[r²SCAN+rVV10, from the Fermi surface] NbWO2Cl4 (space group Cm): average plasma frequency = 2.69 eV
[r²SCAN, from the Fermi surface] LaPt₃B (space group P4mm, #99): average plasma frequency = 3.60 eV
[r²SCAN+rVV10, from the Fermi surface] Hf₂In₃CCl₂ (space group P3̄m1, #164): average plasma frequency = 4.96 eV
[r²SCAN, from the Fermi surface] LiAu₂Ga (space group P4/mmm, #123): average plasma frequency = 7.95 eV